- Sc5FeZn4 in P4/mmm, (110) surface, 6.8 Å film: HSE06 net moment 0.05 μB per atom
- ScHfRhCo in F-43m: HSE06 net moment 0.27 μB per atom
- Mn₆Ge₂P(101̄0) slab in P6̄2m, t_film = 16.4 Å: HSEsol net moment 2.27 μB per atom
- Co2PdAu5Ni6 in C2: r2SCAN net moment 0.57 μB per atom
- Pt₄Rh₅Fe(1 1 0) slab in P4/mmm, t_film = 7.7 Å: PBEsol (remark: not the ground state) net moment 0.27 μB per atom
- Cu2FeAlO4 in P-3m1, (11-20) surface, 7.0 Å film: HSE06 net moment 0.62 μB per atom
- TbLiSe₂(101̄0) slab in R3̄m, t_film = 3.5 Å: PBEsol net moment 1.50 μB per atom
- Pt₈Co in I4/mmm: vdW-DF2 net moment 0.40 μB per atom
- ErGa in Cmcm: HSE06 net moment 1.64 μB per atom
- Co4Zn in I4/m, (110) surface, 3.9 Å film: WC net moment 1.41 μB per atom
- Ag₃Ni₃CoRu in P1: HSE06 net moment 0.82 μB per atom
- AlCoVTi, (110) surface slab, about 8 Å thick, with zinc in place of the outermost aluminum: PBEsol net moment 0.38 μB per atom
- CrSb3Se4S4 in C2/m: revTPSS net moment 0.17 μB per atom
- NbNiO₄(1 0 0) slab in C2/m, t_film = 11.4 Å: r²SCAN+rVV10 net moment 0.17 μB per atom
- Cu₂YO₄ in I4₁/a: AM05 (remark: doubtful: the run may have ended in a false, metastable or unconverged electronic or spin state) net moment 0.00 μB per atom
- CrAgP₂S₆ in P2/c, nanosheet, 2 layers thick: r²SCAN+rVV10 (remark: not the ground state) net moment 0.30 μB per atom
- NiIr₂O₆(1 0 0) slab in P4₂/mnm, t_film = 8.9 Å: r2SCAN net moment 0.31 μB per atom
- Cu₁₀RuCo in Cm: LDA net moment 0.15 μB per atom
- Co₂NdB₂ in I4/mmm: PBEsol+SOC net moment 0.62 μB per atom [expt.: saturation moment per atom 0.252 μB]
- Rh2AgAuP4O16 in C2/m: HSE06 net moment 0.00 μB per atom
- ThCr2Si2-type Fe₂NpGe₂(1 0 0) slab, t_film = 4.0 Å: PBEsol+SOC (remark: doubtful) net moment 0.08 μB per atom
- NiCu3Al in R3m, (11-20) surface, 6.5 Å film: PBEsol net moment 0.05 μB per atom
- LiCrGe2O6 in C2/c, (010) surface, 8.5 Å film: PBEsol+U net moment 0.30 μB per atom
- Pt₃Pd₃Fe₂ in Fmmm: GAM (remark: not the ground state) net moment 1.14 μB per atom
- NiCo₂Ta, (100) surface slab, about 9 Å thick, with copper in place of the outermost cobalt: r2SCAN net moment 0.29 μB per atom
- Zn₂AuEuGe in Fmm2: PBEsol net moment 1.36 μB per atom
- Ni₅Co₄(1 0 0) slab in I4/mmm, t_film = 7.4 Å: r²SCAN+SOC net moment 1.25 μB per atom
- VMoW₂O₈(0 1 0) slab in Cmm2, t_film = 3.4 Å: r2SCAN (remark: doubtful) net moment 0.12 μB per atom
- V₂PtTe₆ in C2/m, nanosheet, 2 layers thick: r²SCAN+D3(BJ)-ATM net moment 0.35 μB per atom
- CoMn₅PdFe₂ in Cm: PBEsol (remark: doubtful) net moment 0.00 μB per atom
- Cu₃NiCo(1 1 0) slab in I4mm, t_film = 7.0 Å: PBEsol net moment 0.44 μB per atom
- Mn2HfWO8 in Cmmm: r2SCAN (remark: not the ground state) net moment 0.67 μB per atom